Computed values

The reaction SiMe3Cl → SiMe3* + Cl* (SiMe3Cl = chlorotrimethylsilane) on Mo(110) (clean surface) (supercell area of 1.12 nm²) was studied in r2SCAN+rVV10, where its partial charge of the reacting Mo atom at the transition state from Bader analysis equals 0.07 e, its partial charge of the reacting Si atom at the transition state from Bader analysis equals 2.70 e and its partial charge of the reacting Cl atom at the transition state from Bader analysis equals -0.77 e.